Task: estimate the HSE06 on r2SCAN geometries result for a Ga atom (bonded to 5 O at 1.86 to 2.17 Å) in amorphous InGaZnO4 (defect-free, quenched sample 8) (remark: such values missed their lab check; a learned potential made the glass).
Answer: C_Q (e²qQ/h) of ⁷¹Ga -22.7 MHz

Q: What does RPBE give for Cl at the symmetric [11̄00] tilt grain boundary with (112̄1) boundary plane in hcp Ru (one solute per 0.84 nm² of boundary area) (remark: only its sign in r2SCAN was checked against measurements)?
A: The effect of solute on work of separation, per solute atom, Rice-Wang (positive = cohesion-enhancing, negative = embrittling), ground-state solute site on either fracture surface is -5.42 eV.

Task: estimate the r2SCAN + T-matrix and Boltzmann transport result for W on Si's site in diamond cubic Si (Fd-3m) (neutral, 2 unpaired electrons, 1e20 defects/cm³) (remark: this method missed its lab check; leaves out scattering by the defect's spin or reorientation).
Answer: LTC at 300 K with the defect modelled solely by its mass difference ΔM 60.6 W/mK and lattice thermal conductivity at 300 K with defect scattering from force-constant changes only 107 W/mK

Q: What does r2SCAN+rVV10 give for the band of the Hf-O stretch of OH bonded to Hf (mixed with the torsion of OH bonded to Hf; one mode per cell) at the reacting site before the step O-H* + SiMe3(NMe2) → O-SiMe3* + HNMe2 on hydroxylated monoclinic HfO₂(1̄11) slab carrying 2.3 bridging and 2.3 terminal OH groups per square nanometer (1.3 nm² supercell) (remark: such values missed their lab check in r2SCAN+rVV10)?
A: The harmonic frequency is 536 cm^-1.

Q: What does optB88-vdW//rev-vdW-DF2 give for the reaction MoCl₅* + Si* → MoCl₄* + SiCl* on Si-terminated Mo₅Si₃(110) (remark: the same calculation in rev-vdW-DF2 missed its lab check; further bonds break past the saddle)?
A: The activation barrier from reactants adsorbed at infinite separation is 1.05 eV.

Q: What does HSE06 on r2SCAN geometries give for an O atom (bonded to 1 Ga and 2 Zn at 1.81 to 2.03 Å) in amorphous InGaZnO_x (In/Ga/Zn molar ratio 1/1/4) (quenched structure 1, no defects) (remark: such values missed their lab check; a learned potential made the glass)?
A: The C_Q(¹⁷O) is 4.03 MHz.

Task: estimate the HSE06 hybrid DFT result for Li on In's site in bixbyite In2O3 (Ia-3) (on the In site with 6 O neighbours at a mean 2.19 Å, net spin 1 μB at charge -1 and 0 μB at charge -2) (remark: one charge is never the lowest (negative U); the host also self-traps holes; such energies were too low in their lab check).
Answer: vertical PL energy, valence band hole captured by the defect at q = -2 0.49 eV and vertical valence-band-to-defect transition energy, initial charge -1 2.55 eV

Q: What does r2SCAN+rVV10 give for (La, F) co-doped anatase TiO₂ (1 La_Ti + 1 F_O in 16 f.u.) (minimum-energy configuration among those sampled, fully optimized, Pm symmetry, axes as in undistorted anatase, ordered a ≤ b) (remark: not checked against measurements)?
A: The cell parameter a is 3.784 Å, the unit cell parameter b is 3.786 Å, the c is 9.996 Å, the cell volume divided by the number of formula units is 35.80 Å³ and the maximum angular distortion of the unit cell from 90° is 0.2 deg.

Q: What does scalar-relativistic Hartree-Fock give for an isolated pair of neutral Ba and Bi atoms (lowest electronic state found, relative to the separate atoms) (remark: not checked against measurements; lacks spin-orbit coupling, which matters here)?
A: The two-body interaction energy at 2 Å separation is 12.82 eV, the two-body interaction energy at 2.2 Å separation is 6.680 eV, the two-body interaction energy at 2.4 Å separation is 3.330 eV, the two-body interaction energy at 2.6 Å separation is 1.649 eV and the two-body interaction energy at 2.8 Å separation is 0.631 eV.

Q: What does transition-state theory on r2SCAN+rVV10 give for the ligand transfer F* + SiHCl(CH3)2 → Cl* + SiHF(CH3)2, which hands Cl to a top Hf atom (originally bonded to 6 F) on (100) facet of HfF₄ (surface unit cell of 1.52 nm²) (remark: this method missed its lab check on barriers)?
A: The log10 of the gas-surface reaction rate per open site in s⁻¹ at 1 Torr and 150 °C, gas phase as the initial state is 0.9, the log10 of the gas-surface reaction rate per open site in s⁻¹ at 1 Torr and 250 °C, gas phase as the initial state is 0.7, the log10 of the gas-surface reaction rate per open site in s⁻¹ at 1 Torr and 350 °C, gas phase as the initial state is 0.6, the common logarithm of the elementary-step rate constant in s⁻¹ at 150 °C, referenced to the adsorbed state is 2.0, the common logarithm of the elementary-step rate constant in s⁻¹ at 250 °C, referenced to the adsorbed state is 4.0 and the common logarithm of the elementary-step rate constant in s⁻¹ at 350 °C, referenced to the adsorbed state is 5.3.

Q: What does r2SCAN+rVV10 give for the etch step (*O)SiF3 + HCl(g) + H2O(g) → *OH + H2O(g) + SiClF3(g) (HCl breaking the last Si-O back bond, with H2O as the proton's relay; once the site has reacted with 1 HF) on geminal-silanol-terminated α-quartz SiO₂(0001) (9.7 OH nm⁻²) (1.44 nm² supercell) (remark: not checked against measurements; a better way to the gas may need less)?
A: The ΔE for desorbing both volatile reaction products is 1.42 eV.

Task: estimate the HSE06-D3(BJ)//r2SCAN+rVV10 result for the reaction Cl* + H* → HCl(g) (recombinative desorption) at neighbouring atoms of two dimers in one row (Si-Cl and Si-H) on Si(001)-2×1 with H termination outside the reaction site and one C substituted for the first atom's dimer partner (surface cell area 2.36 nm²) (remark: not checked against measurements; a state with two lone dangling bonds may have a lower, spin-polarized form).
Answer: reaction energy ΔEr to the isolated products 3.32 eV, surface reaction energy excluding product desorption 3.11 eV and energy needed to release the adsorbed product into the gas phase 0.21 eV

Q: What does HSE06 hybrid DFT give for the Mo interstitial (Moᵢ) in B-Ta₂O₅?
A: The shortest Mo–O separation, defect charge +6 is 1.78 Å, the shortest Mo–O separation, defect charge +5 is 1.79 Å, the shortest Mo–O separation, defect charge +4 is 1.89 Å, the shortest Mo–O separation, defect charge +3 is 2.04 Å, the shortest Mo–O separation, defect charge +2 is 2.07 Å and the shortest Mo–O separation, defect charge +1 is 2.05 Å.

Q: What does r2SCAN + T-matrix and Boltzmann transport give for Cr at the B position (Cr_B) in cubic BN (defect conc. 1E20/cm3, q = +1, 2 unpaired e⁻, excl. free-carrier scattering) (remark: this method missed its lab check on dopants that give free carriers; the defect's scattering is probably a little low; leaves out scattering by the defect's spin or reorientation)?
A: The average rate of phonon scattering by defects at 3 THz from bond-stiffness changes alone is 0.21 ns⁻¹, the average rate of phonon scattering by defects at 4 THz from bond-stiffness changes alone is 0.71 ns⁻¹, the average rate of phonon scattering by defects at 6 THz from bond-stiffness changes alone is 4.6 ns⁻¹, the average rate of phonon scattering by defects at 8 THz from bond-stiffness changes alone is 23 ns⁻¹, the average rate of phonon scattering by defects at 12 THz from bond-stiffness changes alone is 230 ns⁻¹ and the average rate of phonon scattering by defects at 16 THz from bond-stiffness changes alone is 120 ns⁻¹.

Q: What does a mean-field microkinetic model on RPBE//rev-vdW-DF2 (worse than guessing on published processes) give for thermal ALD of Ir on Ir(111) from Ir(acac)(CO)2, then AlH3(N(CH3)3) (doses: 10 Pa for 2 s then 100 Pa for 10 s, with 5 s purges, acac: acetylacetonate) (remark: this model missed its lab check; the model has no sink for the precursor's carbon, so any that stays limits growth; no growth of Ir, with solid IrAl favoured; that may be false, as this functional puts deposition too far uphill)?
A: The net growth per cycle of iridium at a deposition temperature of 100 °C is 0.00 atoms/nm².

Q: What does DFT-LDA give for Sc-doped wurtzite AlN with Sc on 25% of cation sites ((0001) film, εxx = εyy = +2%, single SQS cell (Al₃₆Sc₁₂N₄₈)) (remark: the same calculation in r2SCAN+rVV10 missed its lab check)?
A: The kt^2 is 32.0 %.

Q: What does rev-vdW-DF2 give for Si₂* dissociation into 2 Si* on the Al/Rh-terminated RhAl(110) surface (remark: this method missed its lab check; an adsorbate's atoms are at most weakly bonded to each other)?
A: The barrier height from the adsorbed reactant to the transition state is 0.05 eV.

Task: estimate the r2SCAN+rVV10 result for one zirconium atom on free-standing graphene with a double vacancy whose 4 edge atoms are replaced by nitrogen (saddle-point geometry for through-sheet diffusion) (remark: the spin state depends on the k-mesh).
Answer: atomic moment of zirconium by Hirshfeld analysis 0.80 μ_B and spin moment of the whole cell (N↑ − N↓) 0.99 μ_B

Q: What does HSE06 hybrid DFT give for a C dangling bond (backed by three C, a C on a Si site of the top layer) with added F near the interface of SiO2 on the polar faces of 4H-SiC (model 4) (1.1 Å inside 4H-SiC from interface 1, SiO₂/4H-SiC on the (0001) Si face) (remark: one site in one model; shallow levels aren't counted; a lower structure may be missing)?
A: The charge state stable throughout the bandgap of 4H-SiC is 0.00 e.

Q: What does PBEsol on HSE06 geometries give for In at the Al position (In_Al) in α-Al₂O₃ (No. 167) (charge -1, spin 1/2, about C3 symmetry, nucleus: O with 4 Al at 1.80 to 2.03 Å, 4.23 Å from the atom with the most spin, mean of 3 alike) (remark: this charge is never the stable one)?
A: The ¹⁷O isotropic hyperfine coupling constant is -15.0 MHz, the A_dip(¹⁷O) (A∥ = A_iso + 2A_dip) is -0.69 MHz and the Voronoi spin population of the atom is 0.006 electrons.

Q: What does transition-state theory on r2SCAN+rVV10 give for a lone H ad-atom on Mo(110) (remark: this method missed its lab check on barriers)?
A: The site-to-site jump frequency per path along the second-easiest direction at 25 °C is 1.3e+10 s⁻¹, the site-to-site jump frequency per path along the second-easiest direction at 100 °C is 5.4e+10 s⁻¹, the site-to-site jump frequency per path along the second-easiest direction at 250 °C is 2.8e+11 s⁻¹ and the site-to-site jump frequency per path along the second-easiest direction at 400 °C is 6.9e+11 s⁻¹.

Q: What does optB88-vdW//rev-vdW-DF2 give for the reaction Al(CH2CHCH2)(N(CH3)2)* → Al(N(CH3)2)* + CH2CHCH2* on Al/Co-terminated CoAl(110) (remark: this method puts whole depositions too far uphill)?
A: The reaction energy with each species adsorbed separately is -0.24 eV.

Task: estimate the GGA-PBEsol result for Cd grain-boundary diffusion in fcc Cu along the Σ5 (310)[001] symmetric tilt boundary (remark: the same calculation in r2SCAN missed its lab check).
Answer: diffusion barrier of the Cd_CuV_Cu pair along [13̄0] 1.54 eV and activation energy for migration of the Cd interstitial or interstitialcy along [13̄0] 1.48 eV

Task: estimate the ωB97X-D3(BJ) result for the bimolecular oxidative-addition reaction between Pt(CH₃)₂(CO)(g) and HCl(g) producing PtH(CH₃)₂Cl(CO)(g) (remark: a species has a lower, rearranged form).
Answer: q(Pt) (Hirshfeld, product) 0.40 e

Task: estimate the HSE06 ΔSCF result for a Si atom (bonded to 1 H at 1.60 Å and 3 Si at 2.32 to 2.34 Å; bonded to the added H; 6.3 Å into the Si0.75Ge0.25 from the interface) at interstitial H (charge +1; 7.8 Å into the Si0.75Ge0.25 from the interface) in a stack of SiO2 on Si0.75Ge0.25(110) strained to Si (remark: atoms' shifts narrowly missed their lab check; one small model of the interface; the frozen core made Si's shifts 12% too large in test molecules).
Answer: ΔBE(Si 2p) vs. the interior average of defect-free Si₀.₇₅Ge₀.₂₅ 1.10 eV

Task: estimate the r2SCAN meta-GGA result for an O atom (bonded to 2 In and 2 Ga; 3.07 Å from the defect) at interstitial H (charge -1; as H on metal; nearest metals Ga at 1.6 Å, Ga at 2.0 Å, Ga at 2.4 Å, In at 3.1 Å and Ga at 3.2 Å) in amorphous indium-gallium oxide (1:5 In:Ga) (remark: not checked against measurements; a learned potential made the glass; usually not the lowest form at this charge; without the cell's charged background, about 0.2 eV higher per unit of positive charge; with the core hole its sign may differ).
Answer: initial-state ΔBE(O 1s) vs. the O mean in the defect-free film -0.08 eV and O 1s BE shift (initial state only, same atom, defective minus pristine) 0.08 eV

Task: estimate the r2SCAN meta-GGA result for Ir on Zr's site in monoclinic ZrO2 (P21/c) (charge -1).
Answer: average Bader charge of 2 O atoms 2.0 Å from the defect center -1.17 e, average Bader charge of 2 O atoms 2.1 Å from the defect center -1.23 e, average Bader charge of 2 O atoms 2.2 Å from the defect center -1.27 e, net Bader charge of one oxygen atom located 2.9 Å from the centre of the defect -1.30 e, net Bader charge of one zirconium atom located 3.1 Å from the centre of the defect 2.65 e and net Bader charge of one zirconium atom located 3.3 Å from the centre of the defect 2.65 e

Task: estimate the r2SCAN+rVV10 result for a shorted ferroelectric capacitor with P4mm PbTiO₃(001) meeting the terminal Ir plane of IrAl(001) at both interfaces (film: 17 cation layers, termination: PbO, electrodes: IrAl (CsCl prototype) strained to the film, model: abrupt single-domain, layer order: interface to interface in the direction of P) (remark: not checked against measurements; the electrode is strained by up to 8.3%).
Answer: average Bader charge of the cations in cation plane 1 1.39 e, average Bader charge of the cations in cation plane 2 2.28 e, average Bader charge of the cations in cation plane 3 1.42 e, average Bader charge of the cations in cation plane 4 2.29 e, average Bader charge of the cations in cation plane 5 1.43 e and average Bader charge of the cations in cation plane 6 2.29 e

Q: What does PBEsol on HSE06 geometries give for a nitrogen–silicon divacancy (v_N–v_Si) in beta-Si₃N₄ (charge 0, spin 1/2, on the N site with 3 Si at a mean 1.73 Å, about Cs symmetry, nucleus: N with 3 Si at 1.70 to 1.75 Å, 2.7 Å from the atom with the most spin, mean of 2 alike)?
A: The ¹⁴N Fermi contact hyperfine constant is 4.74 MHz, the ¹⁴N dipolar HFCC A_dip (A∥ = A_iso + 2A_dip) is 2.52 MHz, the ¹⁴N quadrupole coupling constant e²qQ/h is -2.01 MHz and the Voronoi spin population of the atom is 0.047 electrons.